Y3ScO6 (Ia-3), Sc 2p3/2 core level by HSE06 hybrid DFT → core-level binding energy referenced to the VBM 398.06 eV
hexagonal Al4C4Si by r2SCAN meta-GGA → static dielectric constant ε0 14
ordered AgTe0.5S0.5 (Cmc21, No. 36) by r²SCAN with spin–orbit coupling (remark: The undoped crystal's own electrons and holes change the coefficient by 10 μV/K or more up to 10²⁰ per cm³ at 300 K, up to 10²⁰ at 600 K and up to 10²¹ at 900 K, and the second set's often at heavier doping and lower temperature too. Those values, of which some even have their sign reversed, hang on the overlap, and on giving electrons and holes the same relaxation time. r2SCAN can close a real gap. HSE06 gives these bands no gap) → undoped thermopower at 300 K with ∇T along c -37 uV/K, undoped thermopower at 600 K with ∇T along c -67 uV/K, undoped thermopower at 900 K with ∇T along c -88 uV/K
F12MnSb2 (P-1, No. 2) by PBEsol+U → ωLO,max 693 cm⁻¹
Ba2C2F3GdO6 (Pbcn, No. 60) by r2SCAN meta-GGA (remark: without LO-TO splitting) → highest optical phonon frequency at Γ 1585 cm⁻¹
BeMgS2 (Cm, No. 8), at 600 kelvin by r2SCAN meta-GGA → median mean free path of heat carriers 27 nm, median speed of heat-carrying phonons 3.7 km s⁻¹, median heat-carrier lifetime 7.2 ps
AgAlGeSe4 (I-4) by r²SCAN+rVV10 and r²SCAN → electron polaron coupling constant α 0.583, electron polaron binding energy Ep 17 meV, m*_pol (electron) 0.63 m_0, Frohlich coupling strength for holes 0.906, E_bind of the hole polaron 27 meV, hole polaron effective mass 1.5 m_0
perovskite O3SmV by r²SCAN+U → root-mean-square displacement of Sm along one axis at 0 K 0.032 angstrom, root-mean-square displacement of V along one axis at 0 K 0.036 angstrom, root-mean-square displacement of O along one axis at 0 K 0.054 angstrom
K6MgO4 (P63mc, No. 186), at 300 kelvin by r2SCAN meta-GGA → frequency at 50% cumulative lattice thermal conductivity for 100 nm grains 48 cm⁻¹, frequency at 90% cumulative lattice thermal conductivity for 100 nm grains 161 cm⁻¹
AuF6Sn (P-1, No. 2) by r²SCAN+rVV10 and HSE06 → centre of the most intense infrared absorption band 521 cm⁻¹, infrared intensity IIR of the strongest IR-active phonon 554 km/mol, sum of IR intensities 1915 km/mol, ωLO,max 661 cm⁻¹
Gd3O24Y13 (C2, No. 5) by r2SCAN meta-GGA → root-mean-square displacement of Gd along one axis at 0 K 0.030 angstrom, root-mean-square displacement of Y along one axis at 0 K 0.034 angstrom, root-mean-square displacement of O along one axis at 0 K 0.055 angstrom
SrCa3V4O12 (Pm) by r²SCAN+U → volume per atom 11 A^3/atom
BaO8PtV2 (P-3, No. 147), at 300 kelvin by r2SCAN meta-GGA → frequency at 50% cumulative lattice thermal conductivity for 100 nm grains 61 cm⁻¹, frequency at 90% cumulative lattice thermal conductivity for 100 nm grains 345 cm⁻¹
As2Ba2Mg (Cmc21, No. 36) by r²SCAN with spin–orbit coupling (remark: The undoped crystal's own electrons and holes change the coefficient by 10 μV/K or more up to 10¹⁸ per cm³ at 900 K, and the second set's often at heavier doping and lower temperature too. Those values hang on the gap, and on giving electrons and holes the same relaxation time. r2SCAN usually makes a gap too narrow. HSE06 gives these bands a gap of 1.40 eV) → undoped electrical conductivity over relaxation time at 600 K 5e-05 ×10¹⁸ per Ω m s, undoped electrical conductivity over relaxation time at 900 K 0.0041 ×10¹⁸ per Ω m s
TlSmSe2 (R-3m) by r²SCAN and r²SCAN+rVV10 → clamped-ion dielectric permittivity ε(∞) 7.50, ionic permittivity 13.5, real part of the refractive index 2.74, birefringence 0.078, reflectance in the transparent region below the gap 0.216, electronic polarizability 19.3 Å³ per formula unit
Sn4SrTe5 (Immm, No. 71), p-type carriers by HSE06 with spin–orbit coupling → max. power factor/τ (Seebeck magnitude ≥ 100 μV/K, T = 300 K) 4.3 ×10¹⁰ W/(m K² s)